An O atom (bonded to 2 In and 1 Zn; 2.57 Å from the defect) at interstitial H (charge -1; as a hydroxyl; nearest metals Zn at 2.4 Å, Zn at 2.5 Å, In at 2.8 Å, In at 2.9 Å and In at 2.9 Å) in amorphous oxide with a metal composition of In:Ga:Zn = 2:2:1 was studied in r2SCAN meta-GGA (remark: such values missed their lab check; a learned potential made the glass; metals trap two of the electrons, and in HSE06 such forms are almost never as stable as charge +1; includes a lasting rearrangement of the glass), where its ¹⁷O NMR quadrupolar coupling parameter C_Q equals 5.70 MHz and its electric-field-gradient (EFG) asymmetry η equals 0.44.

An O atom (bonded to 4 In; 3.00 Å from the defect) at interstitial H (charge -1; as a hydroxyl; nearest metals In at 2.4 Å, In at 2.5 Å, In at 2.6 Å, In at 2.9 Å and In at 3.1 Å) in amorphous oxide with a metal composition of In:Ga:Zn = 10:1:1 was studied in LAK on r2SCAN geometries (remark: such values missed their lab check; a learned potential made the glass; it may ionize in a larger cell; metals trap two of the electrons, and in HSE06 such forms are almost never as stable as charge +1), where its ¹⁷O NMR quadrupolar coupling parameter C_Q equals 2.46 MHz.

Within r2SCAN meta-GGA, an O atom (bonded to 2 Ga and 1 Zn at 1.80 to 2.03 Å) in amorphous InGaZnO$_{4}$ with a low mass density of 5.53 g cm⁻³ (non-defective cell, melt-quench realization 1) (remark: such values missed their lab check; a learned potential made the glass) is found to have a ¹⁷O NMR quadrupolar coupling parameter C_Q of 4.62 MHz and an electric-field-gradient (EFG) asymmetry η of 0.54.

Within HSE06 on r2SCAN geometries, an O atom (bonded to 2 Ga and 1 Zn; 3.83 Å from the defect) at interstitial H (charge +1; as a hydroxyl; nearest metals Ga at 2.3 Å, Zn at 2.3 Å, Ga at 2.4 Å, Ga at 2.6 Å and Zn at 2.8 Å) in amorphous gallium-zinc oxide (1:1 Ga:Zn) (remark: such values missed their lab check; a learned potential made the glass) is found to have a ¹⁷O NMR quadrupolar coupling parameter C_Q of 4.63 MHz.

An O atom (bonded to 3 In and 1 Zn; 3.65 Å from the defect) at an O vacancy holding one H (charge -1; as H on metal; the missing O was bonded to 3 In and 1 Ga; nearest metals In at 1.6 Å, In at 1.7 Å, In at 2.5 Å, In at 3.3 Å and In at 3.4 Å) in amorphous In-Ga-Zn oxide (In:Ga:Zn = 4:1:1) was studied in r2SCAN meta-GGA (remark: such values missed their lab check; a learned potential made the glass; it may ionize in a larger cell; metals trap two of the electrons, and in HSE06 such forms are almost never as stable as charge +1), where its ¹⁷O NMR quadrupolar coupling parameter C_Q equals 2.49 MHz and its electric-field-gradient (EFG) asymmetry η equals 0.35.

Within HSE06 on r2SCAN geometries, an O atom (bonded to 2 In and 1 Zn; 3.24 Å from the defect) at interstitial H (charge -1; as H on metal; nearest metals Zn at 1.6 Å, Zn at 2.0 Å, Ga at 2.5 Å, In at 3.2 Å and In at 3.2 Å) in amorphous In-Ga-Zn oxide (In:Ga:Zn = 4:2:3) (remark: such values missed their lab check; a learned potential made the glass; usually not the lowest form at this charge) is found to have a ¹⁷O NMR quadrupolar coupling parameter C_Q of 5.97 MHz.

Within LAK on r2SCAN geometries, an O atom (bonded to 1 In and 2 Ga at 1.82 to 2.06 Å) in amorphous indium-gallium oxide (1:1 In:Ga) (non-defective cell, melt-quench realization 4) (remark: such values missed their lab check; a learned potential made the glass) is found to have a ¹⁷O NMR quadrupolar coupling parameter C_Q of 5.74 MHz.

Within HSE06 on r2SCAN geometries, an O atom (bonded to 4 In; to 3 In and 1 Zn without the defect; 3.45 Å from the defect) at interstitial H (charge -1; as a hydroxyl; nearest metals Zn at 2.5 Å, In at 2.6 Å, In at 2.8 Å, In at 2.9 Å and In at 2.9 Å) in amorphous indium-zinc oxide (5:1 In:Zn) (remark: such values missed their lab check; a learned potential made the glass; it may ionize in a larger cell; metals trap two of the electrons, and in HSE06 such forms are almost never as stable as charge +1; includes a lasting rearrangement of the glass) is found to have a ¹⁷O NMR quadrupolar coupling parameter C_Q of 2.33 MHz.

An O atom (bonded to 1 In and 3 Zn; 3.68 Å from the defect) at interstitial H (charge -1; as a hydroxyl; nearest metals Zn at 2.3 Å, In at 2.5 Å, In at 2.8 Å, Zn at 2.8 Å and Ga at 3.1 Å) in amorphous oxide with a metal composition of In:Ga:Zn = 1:1:2 was studied in r2SCAN meta-GGA (remark: such values missed their lab check; a learned potential made the glass; it may ionize in a larger cell; metals trap two of the electrons, and in HSE06 such forms are almost never as stable as charge +1; includes a lasting rearrangement of the glass; the sign means little, as η is near 1), where its ¹⁷O NMR quadrupolar coupling parameter C_Q equals 1.55 MHz and its electric-field-gradient (EFG) asymmetry η equals 0.94.

Within r2SCAN with semicore states, an O atom (bonded to 4 Zn at 1.91 to 2.08 Å) in amorphous oxide with a metal composition of In:Ga:Zn = 1:3:6 (non-defective cell, melt-quench realization 1) (remark: such values missed their lab check; a learned potential made the glass) is found to have a ¹⁷O NMR quadrupolar coupling parameter C_Q of 3.13 MHz.

An O atom (bonded to 4 Ga; 3.06 Å from the defect) at an O vacancy (charge 0; the missing O was bonded to 3 Ga; nearest metals Ga at 1.5 Å, Ga at 1.6 Å, Ga at 2.5 Å, Ga at 3.3 Å and Ga at 3.3 Å) in Ga$_{2}$O$_{3}$ (amorphous) was studied in LAK on r2SCAN geometries (remark: such values missed their lab check; a learned potential made the glass), where its ¹⁷O NMR quadrupolar coupling parameter C_Q equals -2.78 MHz.

An O atom (bonded to 4 Zn; 3.21 Å from the defect) (the higher in coupling of 2 such) at an O vacancy (charge 0; the missing O was bonded to 4 Zn; nearest metals Zn at 1.7 Å, Zn at 1.9 Å, Zn at 2.1 Å, Zn at 2.8 Å and Zn at 2.9 Å) in amorphous indium-zinc oxide (1:5 In:Zn) was studied in LAK on r2SCAN geometries (remark: such values missed their lab check; a learned potential made the glass; it may ionize in a larger cell), where its ¹⁷O NMR quadrupolar coupling parameter C_Q equals 1.52 MHz.